Within r2SCAN+rVV10, the band of the O-H stretch of hydrogen-bonded OH bonded to Si (one mode per cell) at the reacting site after the step O-HfI3* + H2S → O-HfI2(SH)* + HI (earlier: HfI4 binds at O-H and loses I as HI) on hydroxylated (101) face of α-cristobalite SiO$_2$ with 4.9 OH nm⁻² present as single silanols (1.6 nm² surface cell) (remark: such values missed their lab check in r2SCAN+rVV10; the product may have lower forms; rough for a hydrogen-bonded group) is found to have an anharmonic wavenumber (Morse estimate) of 3169 cm-1. Within HSEsol, a pair made of hafnium-site indium and the oxygen vacancy in baddeleyite-type HfO$_2$ (charge-state-specific ground-state geometry) (remark: not checked against measurements) is found to have a relaxation volume (charge +1, Fermi level at the valence band top) of 1.1 Å³, a relaxation volume (charge +1, Fermi level at the conduction band bottom) of 2.9 Å³, a slope of the formation energy with tensile biaxial strain in the (001) plane (charge +1, Fermi level at the valence band top) of 0 meV/% and a slope of the formation energy with tensile strain under uniaxial stress along [100] (charge +1, Fermi level at the valence band top) of 14 meV/%.